Simulation summary

Compound  Space group  Theory  Real part of the dielectric function at 633 nm  Absorptive part ε<sub>2</sub> of the complex permittivity for 633 nm light
ScMg<sub>3</sub>Rh<sub>4</sub>  R-3m  r2SCAN  -4.7  14
ScPtGaGe  Amm2  r2SCAN  1.2  24
BaPtGeSi<sub>2</sub>  I4mm  r2SCAN  2.3  12
LiYbSb  Pnma  r2SCAN  11  3.6
Zr<sub>2</sub>Se<sub>3</sub>  C2/m  r2SCAN  0.63  4.9
C<sub>24</sub>H<sub>24</sub>Cl<sub>6</sub>Sb  P-1  r2SCAN+rVV10  4.8  2.2
BaPtSn<sub>4</sub>  Cmcm  r2SCAN  -11  22
Ca<sub>2</sub>PtGe<sub>2</sub>Si  Fmmm  r2SCAN  10  11
ThNiAl<sub>4</sub>Si<sub>2</sub>  P4/mmm  r2SCAN  4.2  24
Ti<sub>5</sub>C<sub>4</sub>O  R-3m  r2SCAN  10  9.9
Fe<sub>2</sub>Rh  I4/mmm  r2SCAN  0.34  24
Ta<sub>2</sub>Pd<sub>9</sub>Ga  P4/mmm  r2SCAN  11  39